Pt2MoGeSi2 (Pmc2_1, no. 26)
functional: r2SCAN
colour CIELAB (L*): 73
colour CIELAB (a*): 2
colour CIELAB (b*): -1
colour CIELAB (C*): 2

Al2NbTi3C2 (P3m1, no. 156)
functional: r2SCAN
colour CIELAB (L*): 72
colour CIELAB (a*): 3
colour CIELAB (b*): -4
colour CIELAB (C*): 5

GaIr4Zr2Si3 (P-4m2, no. 115)
functional: r2SCAN
colour CIELAB (L*): 74
colour CIELAB (a*): 0.00
colour CIELAB (b*): -2
colour CIELAB (C*): 2

CoY4B14 (P4/mnc, no. 128)
functional: r2SCAN
colour CIELAB (L*): 71
colour CIELAB (a*): -1
colour CIELAB (b*): 8
colour CIELAB (C*): 8

ZrPd5Pt6 (Immm)
functional: r2SCAN
colour CIELAB (L*): 84
colour CIELAB (a*): 0.00
colour CIELAB (b*): 2
colour CIELAB (C*): 2

Mg4Pt2GaAl (P-6m2)
functional: r2SCAN
colour CIELAB (L*): 79
colour CIELAB (a*): -4
colour CIELAB (b*): 2
colour CIELAB (C*): 5

Pt3Y4Si (Pmm2, no. 25)
functional: r2SCAN
colour CIELAB (L*): 75
colour CIELAB (a*): 1
colour CIELAB (b*): 1
colour CIELAB (C*): 2

ZnAuZr4C2 (P-6m2, no. 187)
functional: r2SCAN
colour CIELAB (L*): 66
colour CIELAB (a*): 4
colour CIELAB (b*): -12
colour CIELAB (C*): 12